Computed values

- gaseous SbCl2(OiPr), name: dichloro(isopropoxo)antimony: binary-encounter-Bethe (BEB) theory on G0W0 levels//ωB97X-D3(BJ) (remark: not checked against measurements) electron-impact ionization rate coefficient (Maxwellian electrons, kT = 2 eV) 4e-16 m³/s, electron-impact ionization rate coefficient (Maxwellian electrons, kT = 3 eV) 3.8e-15 m³/s, electron-impact ionization rate coefficient (Maxwellian electrons, kT = 5 eV) 2.7e-14 m³/s, electron-impact ionization rate coefficient (Maxwellian electrons, kT = 10 eV) 1.5e-13 m³/s